Calculated properties

At the r²SCAN level, the (0 0 1) facet of CoRb₂O₃ (Cmce, orthorhombic) (13.0 Å film) (remark: not the ground state; doubtful: the cells may be in different spin or electronic states, so their differences needn't come from the stated change) shows an ionization energy of 3.29 eV.

According to r²SCAN0, ZrBa₂S₂Te₂ (I4/mmm, tetragonal) has a theoretical widest gap near the Fermi level of 1.476 eV and a theoretical gap between filled and empty levels of 1.476 eV.